DFT results

Si₀.₅Ge₀.₅(100) 2×1 with a single Cl bonded to each dimer atom, etch step (*Ge)(*Si)SiCl2 + Cl2(g) → (*Ge)SiCl3 + *SiCl (Cl2 breaking the Si-Si back bond; once the site has reacted with 1 Cl2), 1.22 nm² cell
functional: r²SCAN+rVV10
remark: includes the strain of a crowded layer; one random arrangement of the alloy
length of the new Si-Cl bond in the product (shorter of two): 2.05 Å
length of the new Si-Cl bond in the product (longer of two): 2.10 Å